Crystal, Space group, Case, Method, Remark, Result
ZrPd2Zn, I4/mmm, -, HSE06, -, D(E) averaged from about 0.2 eV below to about 0.2 eV above EF 0.373 states/eV per atom; mean Fermi velocity ⟨vF⟩ 2.449 10⁵ m/s
Au3Cu, Pm-3m, "+2.4% shear, axes [110] and [001]", MS1, "doubtful: the k-mesh, or the interpolation on it, may be too coarse", D(E) averaged from about 0.2 eV below to about 0.2 eV above EF 0.288 states/eV per atom; mean Fermi velocity ⟨vF⟩ 8.377 10⁵ m/s
TaNbVW, F-43m, -, LDA, -, D(E) averaged from about 0.2 eV below to about 0.2 eV above EF 1.137 states/eV per atom; mean Fermi velocity ⟨vF⟩ 5.318 10⁵ m/s
NiIn2, Fm-3m, -, r²SCAN+rVV10, -, D(E) averaged from about 0.2 eV below to about 0.2 eV above EF 0.423 states/eV per atom; mean Fermi velocity ⟨vF⟩ 10.16 10⁵ m/s
MoNb2S6, R-3, -, rVV10, -, D(E) averaged from about 0.2 eV below to about 0.2 eV above EF 0.578 states/eV per atom
Zr6Si2P, P-62m, -, AM05, -, D(E) averaged from about 0.2 eV below to about 0.2 eV above EF 0.323 states/eV per atom
Au3SF2, Immm, -, PBEsol+D3(BJ), -, D(E) averaged from about 0.2 eV below to about 0.2 eV above EF 0.246 states/eV per atom
B2 TiCu, Pm-3m, same cell size and shape as TiRu, optB86b-vdW, -, D(E) averaged from about 0.2 eV below to about 0.2 eV above EF 0.875 states/eV per atom; mean Fermi velocity ⟨vF⟩ 2.878 10⁵ m/s; spin polarization P close to the Fermi level -4.15 %; highest spin magnetic moment among all atomic sites 0.598 μB
CoNi2Cd3, P4/mmm, same cell size and shape as CoNi2Ga3, r2SCAN, -, D(E) averaged from about 0.2 eV below to about 0.2 eV above EF 0.516 states/eV per atom
Ca2Au3Si, R-3m, -, r2SCAN, -, "D(E) averaged from about 0.2 eV below to about 0.2 eV above EF 0.353 states/eV per atom; free-carrier plasma energy averaged over all directions 5.651 eV; ħω_p,ab 5.157 eV; free-carrier plasma energy in the c direction 6.528 eV; mean ρ0 × λ over crystal directions 14.07 10⁻¹⁶ Ω m²; basal-plane ρλ 15.71 10⁻¹⁶ Ω m²"
CaAs2, Cmcm, -, HLE17, doubtful, D(E) averaged from about 0.2 eV below to about 0.2 eV above EF 0.186 states/eV per atom
MoSi2-type Ti2Pd, I4/mmm, -, r²SCAN+SOC, -, D(E) averaged from about 0.2 eV below to about 0.2 eV above EF 0.588 states/eV per atom; mean Fermi velocity ⟨vF⟩ 4.483 10⁵ m/s
ZrHf2C2, Immm, -, SG4, -, D(E) averaged from about 0.2 eV below to about 0.2 eV above EF 0.447 states/eV per atom
Mo2CoB2, Immm, -, vdW-DF-cx, -, D(E) averaged from about 0.2 eV below to about 0.2 eV above EF 0.540 states/eV per atom
RuSi2Al6, P-62m, same cell size and shape as RuGa2Al6, r2SCAN, doubtful, D(E) averaged from about 0.2 eV below to about 0.2 eV above EF 0.370 states/eV per atom
HfTi2, P6/mmm, same cell size and shape as HfZr2, PBEsol, -, "D(E) averaged from about 0.2 eV below to about 0.2 eV above EF 1.069 states/eV per atom; mean Fermi velocity ⟨vF⟩ 2.045 10⁵ m/s; free-carrier plasma energy averaged over all directions 2.293 eV; ħω_p,ab 2.336 eV; free-carrier plasma energy in the c direction 2.204 eV; mean ρ0 × λ over crystal directions 21.72 10⁻¹⁶ Ω m²"